* polar orthorhombic (Pca21) Hf0.5Zr0.5O2 with La on 3.12% of the cation sites and F on 1.56% of the anion sites, stress-free, one quasi-random Zr16Hf15LaO63F cell: LDA (remark: not checked against measurements) arithmetic mean of the Voigt and Reuss bulk moduli 226 GPa, Hill shear modulus, G_H 110 GPa
* monoclinic (P21/c) HfO2 where Al and Y occupy 6.25% and 6.25% of the cation sites and compensating vacancies occupy 3.12% of the O sites, stress-free, one quasi-random Hf28Al2Y2O62 cell: r2SCAN+rVV10 (remark: not checked against measurements) arithmetic mean of the Voigt and Reuss bulk moduli 182 GPa, Hill shear modulus, G_H 92 GPa
* Pca2₁ HfO2 with In on 12.5% and Nb on 12.5% of the cation sites, stress-free, one quasi-random Hf24In4Nb4O64 cell: r2SCAN+rVV10 (remark: not checked against measurements) arithmetic mean of the Voigt and Reuss bulk moduli 203 GPa, Hill shear modulus, G_H 110 GPa
* polar orthorhombic ZrO2 (space group 29) with a cation-site Ge fraction of 9.38%, stress-free, one quasi-random Zr29Ge3O64 cell: LDA (remark: not checked against measurements; uncertain, as one strain is very soft) arithmetic mean of the Voigt and Reuss bulk moduli 212 GPa, Hill shear modulus, G_H 87 GPa
* monoclinic (P21/c) HfO2 with In on 3.12% of the cation sites and Nb on 3.12% of the cation sites, stress-free, one quasi-random Hf30InNbO64 cell: r2SCAN+rVV10 (remark: not checked against measurements) arithmetic mean of the Voigt and Reuss bulk moduli 188 GPa, Hill shear modulus, G_H 102 GPa
* (Lu, Nb)-codoped t-ZrO2 (P42/nmc) with dopants on 12.5% and 12.5% of cation sites, respectively, stress-free, one quasi-random Zr24Lu4Nb4O64 cell: r2SCAN+rVV10 (remark: not checked against measurements) arithmetic mean of the Voigt and Reuss bulk moduli 193 GPa, Hill shear modulus, G_H 65 GPa
* monoclinic (P21/c) HfO2 with Si on 6.25% of the cation sites and uncompensated vacancies on 1.56% of the O sites, stress-free, one quasi-random Hf30Si2O63 cell: r2SCAN+rVV10 (remark: not checked against measurements) arithmetic mean of the Voigt and Reuss bulk moduli 206 GPa, Hill shear modulus, G_H 94 GPa
* lanthanum- and cerium-doped Pca2_1 Hf0.5Zr0.5O2 with the two dopants on 6.25% and 3.12% of the cation sites respectively and 1.56% of the O sites vacant for charge compensation, stress-free, one quasi-random Zr15Hf14La2CeO63 cell: r2SCAN+rVV10 (remark: not checked against measurements) arithmetic mean of the Voigt and Reuss bulk moduli 205 GPa, Hill shear modulus, G_H 99 GPa
* gadolinium- and titanium-doped Pca2_1 Hf0.5Zr0.5O2 with the two dopants on 12.5% and 6.25% of the cation sites respectively and 3.12% of the O sites vacant for charge compensation, stress-free, one quasi-random Hf13Zr13Gd4Ti2O62 cell: HSE06 (remark: not checked against measurements; the polar phase is strongly distorted) arithmetic mean of the Voigt and Reuss bulk moduli 204 GPa, Hill shear modulus, G_H 91 GPa
* Pca2₁ Hf0.5Zr0.5O2 with Ge on 6.25% and Ti on 6.25% of the cation sites, stress-free, one quasi-random Hf14Zr14Ge2Ti2O64 cell: HSE06 (remark: not checked against measurements; the polar phase is strongly distorted; uncertain, as one strain is very soft) arithmetic mean of the Voigt and Reuss bulk moduli 127 GPa, Hill shear modulus, G_H 62 GPa
* polar o-HfO2 with 9.38% of the cations replaced by Ba and 4.69% of the O sites left vacant as compensation, stress-free, one quasi-random Hf29Ba3O61 cell: r2SCAN+rVV10 (remark: not checked against measurements; a more distorted form of the stress-free polar phase is lower) arithmetic mean of the Voigt and Reuss bulk moduli 175 GPa, Hill shear modulus, G_H 92 GPa
* P42/nmc tetragonal Hf0.5Zr0.5O2, Bi on 12.5% of cation sites, compensating O vacancies on 3.12% of O sites, stress-free, one quasi-random Hf14Zr14Bi4O62 cell: r2SCAN+rVV10 (remark: not checked against measurements; the tetragonal cell is distorted, and is tetragonal only on average) arithmetic mean of the Voigt and Reuss bulk moduli 186 GPa, Hill shear modulus, G_H 55 GPa
* N-doped tetragonal (P42/nmc) Hf0.5Zr0.5O2 with N on 3.12% of anion sites and charge-compensating O vacancies on 1.56% of O sites, stress-free, one quasi-random Hf16Zr16O61N2 cell: r2SCAN+rVV10 (remark: not checked against measurements) arithmetic mean of the Voigt and Reuss bulk moduli 180 GPa, Hill shear modulus, G_H 66 GPa
* monoclinic (P21/c) HfO2 where La and Ge occupy 12.5% and 6.25% of the cation sites and compensating vacancies occupy 3.12% of the O sites, stress-free, one quasi-random Hf26La4Ge2O62 cell: r2SCAN+rVV10 (remark: not checked against measurements; the monoclinic phase is strongly distorted) arithmetic mean of the Voigt and Reuss bulk moduli 171 GPa, Hill shear modulus, G_H 81 GPa
* polar o-HfO2 with 18.8% of the cations replaced by Al and 4.69% of the O sites left vacant as compensation, stress-free, one quasi-random Hf26Al6O61 cell: PBEsol (remark: not checked against measurements; the polar phase is strongly distorted; uncertain, as one strain is very soft) arithmetic mean of the Voigt and Reuss bulk moduli 155 GPa, Hill shear modulus, G_H 58 GPa
* polar orthorhombic HfO2 (space group 29) with a cation-site Ce fraction of 25%, stress-free, one quasi-random Hf24Ce8O64 cell: LDA (remark: not checked against measurements) arithmetic mean of the Voigt and Reuss bulk moduli 232 GPa, Hill shear modulus, G_H 97 GPa
* monoclinic (P21/c) Hf0.25Zr0.75O2 with Ca on 3.12% of the cation sites and compensating vacancies on 1.56% of the O sites, stress-free, one quasi-random Zr24Hf7CaO63 cell: r2SCAN+rVV10 (remark: not checked against measurements) arithmetic mean of the Voigt and Reuss bulk moduli 180 GPa, Hill shear modulus, G_H 91 GPa
* yttrium- and gadolinium-doped Pca2_1 Hf0.5Zr0.5O2 with the two dopants on 6.25% and 6.25% of the cation sites respectively and 3.12% of the O sites vacant for charge compensation, stress-free, one quasi-random Hf14Zr14Y2Gd2O62 cell: PBEsol (remark: not checked against measurements) arithmetic mean of the Voigt and Reuss bulk moduli 200 GPa, Hill shear modulus, G_H 85 GPa
* polar orthorhombic (Pca21) HfO2 with Al on 3.12% of the cation sites and F on 1.56% of the anion sites, stress-free, one quasi-random Hf31AlO63F cell: PBEsol (remark: not checked against measurements) arithmetic mean of the Voigt and Reuss bulk moduli 211 GPa, Hill shear modulus, G_H 109 GPa
* gadolinium- and scandium-doped Pca2_1 Hf0.5Zr0.5O2 with the two dopants on 3.12% and 3.12% of the cation sites respectively and 1.56% of the O sites vacant for charge compensation, stress-free, one quasi-random Hf15Zr15GdScO63 cell: PBEsol (remark: not checked against measurements) arithmetic mean of the Voigt and Reuss bulk moduli 209 GPa, Hill shear modulus, G_H 100 GPa
* gallium- and scandium-doped Pca2_1 Hf0.5Zr0.5O2 with the two dopants on 6.25% and 6.25% of the cation sites respectively and 3.12% of the O sites vacant for charge compensation, stress-free, one quasi-random Hf14Zr14Ga2Sc2O62 cell: HSE06 (remark: not checked against measurements; the polar phase is strongly distorted; a more distorted form of the stress-free polar phase is lower) arithmetic mean of the Voigt and Reuss bulk moduli 189 GPa, Hill shear modulus, G_H 88 GPa
* polar o-Hf0.5Zr0.5O2 with 12.5% of the cations replaced by Dy and 3.12% of the O sites left vacant as compensation, stress-free, one quasi-random Hf14Zr14Dy4O62 cell: r2SCAN (remark: not checked against measurements) arithmetic mean of the Voigt and Reuss bulk moduli 201 GPa, Hill shear modulus, G_H 88 GPa
* (La, Nb)-codoped t-Hf0.5Zr0.5O2 (P42/nmc) with dopants on 12.5% and 12.5% of cation sites, respectively, stress-free, one quasi-random Hf12Zr12La4Nb4O64 cell: r2SCAN+rVV10 (remark: not checked against measurements; the tetragonal cell is distorted, and is tetragonal only on average) arithmetic mean of the Voigt and Reuss bulk moduli 189 GPa, Hill shear modulus, G_H 52 GPa
* polar orthorhombic ZrO2 (space group 29) with a cation-site Te fraction of 3.12%, stress-free, one quasi-random Zr31TeO64 cell: r2SCAN+rVV10 (remark: not checked against measurements) arithmetic mean of the Voigt and Reuss bulk moduli 208 GPa, Hill shear modulus, G_H 107 GPa
* Pca2₁ Hf0.5Zr0.5O2 with Ge on 3.12% and Ti on 3.12% of the cation sites, stress-free, one quasi-random Hf15Zr15GeTiO64 cell: HSE06 (remark: not checked against measurements) arithmetic mean of the Voigt and Reuss bulk moduli 180 GPa, Hill shear modulus, G_H 99 GPa
* t-phase (P42/nmc) Hf0.5Zr0.5O2 with Al and Gd dopants on 6.25% and 6.25% of the cation sites and compensating vacancies on 3.12% of the O sublattice, stress-free, one quasi-random Hf14Zr14Al2Gd2O62 cell: r2SCAN+rVV10 (remark: not checked against measurements; the tetragonal cell is distorted, and is tetragonal only on average) arithmetic mean of the Voigt and Reuss bulk moduli 211 GPa, Hill shear modulus, G_H 83 GPa
* polar o-ZrO2 with 6.25% of the cations replaced by Cd and 3.12% of the O sites left vacant as compensation, stress-free, one quasi-random Zr30Cd2O62 cell: PBEsol (remark: not checked against measurements) arithmetic mean of the Voigt and Reuss bulk moduli 196 GPa, Hill shear modulus, G_H 89 GPa
* polar orthorhombic (Pca21) ZrO2 with Ga on 12.5% of the cation sites and F on 6.25% of the anion sites, stress-free, one quasi-random Zr28Ga4O60F4 cell: r2SCAN (remark: not checked against measurements; uncertain, as one strain is very soft) arithmetic mean of the Voigt and Reuss bulk moduli 175 GPa, Hill shear modulus, G_H 77 GPa
* lanthanum- and cerium-doped Pca2_1 HfO2 with the two dopants on 12.5% and 6.25% of the cation sites respectively and 3.12% of the O sites vacant for charge compensation, stress-free, one quasi-random Hf26La4Ce2O62 cell: PBEsol (remark: not checked against measurements; the polar phase is strongly distorted) arithmetic mean of the Voigt and Reuss bulk moduli 200 GPa, Hill shear modulus, G_H 86 GPa
* Pca2₁ ZrO2 with Lu on 12.5% and Ta on 12.5% of the cation sites, stress-free, one quasi-random Zr24Lu4Ta4O64 cell: PBEsol (remark: not checked against measurements) arithmetic mean of the Voigt and Reuss bulk moduli 199 GPa, Hill shear modulus, G_H 100 GPa
* polar orthorhombic ZrO2 (space group 29) with a cation-site Te fraction of 6.25%, stress-free, one quasi-random Zr30Te2O64 cell: r2SCAN (remark: not checked against measurements) arithmetic mean of the Voigt and Reuss bulk moduli 195 GPa, Hill shear modulus, G_H 101 GPa
* tetragonal (P42/nmc) HfO2 with La on 12.5% of the cation sites and W on 6.25% of the cation sites, stress-free, one quasi-random Hf26La4W2O64 cell: r2SCAN+rVV10 (remark: not checked against measurements; the tetragonal cell is distorted, and is tetragonal only on average) arithmetic mean of the Voigt and Reuss bulk moduli 188 GPa, Hill shear modulus, G_H 39 GPa